Simulation summary

[r2SCAN+rVV10] Si(100)-(2×1), with one H on each dimer atom, after adsorbing 3.4 HF per nm², 1.18 nm² cell (remark: a rebuilt layer, which a real surface needn't reach; this method missed its lab check on level shifts): vacuum potential energy step change from the unmodified surface, relative to the deep-slab potential = 0.62 eV
[RPBE//r2SCAN+rVV10] amorphous HfO2 with 6.7 OH per nm², after adsorbing 0.8 HF per nm², 1.20 nm² cell (remark: a rebuilt layer, which a real surface needn't reach; one patch of a glass that a learned potential made): vacuum potential energy step change from the unmodified surface, relative to the deep-slab potential = -0.15 eV
[r2SCAN+rVV10] HF-covered hydroxylated α-Al2O3(0001) (bridging OH 15.3 nm⁻², HF 5.8 nm⁻²), in-plane supercell area: 1.37 nm2 (remark: a rebuilt layer, which a real surface needn't reach): vacuum potential energy step change from the unmodified surface, relative to the deep-slab potential = 1.42 eV